crystal & symmetry & system & method & remark & result \\
\hline
AlAuNi2 & P4/mmm & - & HSE06 & - & softest optical mode frequency at q = 0 (negative if unstable) 125.4 1/cm \\
Pt7Ru & Fm-3m & - & HSE06 & - & formation energy per atom 0.1 eV atom⁻¹ \\
TiPd3Au2 & Cmmm & - & HSE06 & - & near-Fermi-level density of states (DOS, window half-width ≈ 0.2 eV) 0.344 states/eV per atom \\
Pd3Si2Zr & P6/mmm & - & PBEsol & - & softest optical mode frequency at q = 0 (negative if unstable) -37.78 1/cm \\
CdCu2GeSSe2Te & Cm & - & PBEsol+D3 & - & theoretical bandgap energy 0.0 eV \\
Sr2Cd2SiGe & P4mm & - & PBEsol & - & softest optical mode frequency at q = 0 (negative if unstable) 84.60 1/cm \\
Ba2Br6KNa & R3 & -0.75% (0001) biaxial strain & r2SCAN & - & εs 6 \\
Ba10CaLa & I4/mmm & - & MACE-MPA-0 (machine-learned potential) & - & mean atomic volume 58 Å³ per atom \\
Mg2Zn3Al & R-3m & -1.6% biaxial strain in the (0001) plane & HSE06 & - & near-Fermi-level density of states (DOS, window half-width ≈ 0.2 eV) 0.254 states/eV per atom; mean in-plane stress (negative in compression) -1.740 GPa \\
SSeW & R3m & +1.5% (0001) biaxial strain, out-of-plane dimension fixed & BEEF-vdW & - & softest optical mode frequency at q = 0 (negative if unstable) 192.3 1/cm \\
Pb7Se8Sn & P4/mmm & - & PET-OMat-S (machine-learned potential) & without LO-TO splitting & highest-frequency Γ mode without LO–TO splitting 131 1/cm \\
Cu2ZnSiO4 & I-4 & - & HSEsol & doubtful & theoretical lowest direct bandgap 1.363 eV \\